crystal; space group; case; theory; remark; result
MnAu; R-3m; -; PET-OMat-S (machine-learned potential); not the ground state; heat of formation 0.09 eV per atom
WTa3O8; Pmmm; -0.8% uniaxial strain along [100]; DFT-PBE; -; mean atomic volume 11.8 A^3/atom